{"compound": "Al4C2SeS", "space_group": "P3m1", "method": "rev-vdW-DF2", "cell volume per atom [Å^3/atom]": 16.1}
{"compound": "Zn2Ge2AsP3", "space_group": "C2", "method": "r2SCAN+rVV10", "cell volume per atom [Å^3/atom]": 20.3}
{"compound": "Zn4Fe5", "space_group": "I4/mmm", "method": "r2SCAN", "cell volume per atom [Å^3/atom]": 12.5}
{"compound": "Sn2GeO6", "space_group": "P42/mnm", "method": "r2SCAN", "cell volume per atom [Å^3/atom]": 11.1}
{"compound": "CdCa2Se3", "space_group": "Cc", "method": "r2SCAN+rVV10", "cell volume per atom [Å^3/atom]": 32.6}
{"compound": "CdMgTe2", "space_group": "P-4m2", "method": "HSEsol", "cell volume per atom [Å^3/atom]": 33.6}
{"compound": "Sc3Ge", "space_group": "Pm-3m", "method": "r2SCAN", "cell volume per atom [Å^3/atom]": 20.8}
{"compound": "Nb16Ba3O23", "space_group": "Cmmm", "method": "r2SCAN", "cell volume per atom [Å^3/atom]": 13.0}
{"compound": "In3CuSb2Te2", "space_group": "Fmm2", "method": "r2SCANh", "cell volume per atom [Å^3/atom]": 32.7}
{"compound": "Mn3As", "space_group": "Cmcm", "method": "r2SCAN", "cell volume per atom [Å^3/atom]": 14.2}
{"compound": "BiSc2P", "space_group": "R-3m", "method": "r2SCAN", "cell volume per atom [Å^3/atom]": 22.6}
{"compound": "TaMnLaCaO6", "space_group": "Pc", "method": "r2SCAN", "cell volume per atom [Å^3/atom]": 12.8}
{"compound": "Ir2HfMg", "space_group": "Fm-3m", "method": "r2SCAN", "cell volume per atom [Å^3/atom]": 15.9}
{"compound": "SbIO5", "space_group": "C2/c", "method": "HSE06", "cell volume per atom [Å^3/atom]": 13.5}
{"compound": "Zn2Zr4O", "space_group": "Fd-3m", "method": "r2SCAN", "cell volume per atom [Å^3/atom]": 17.2}
{"compound": "CuRhSr2", "space_group": "P63/mmc", "method": "vdW-DF3-opt2", "cell volume per atom [Å^3/atom]": 30.2}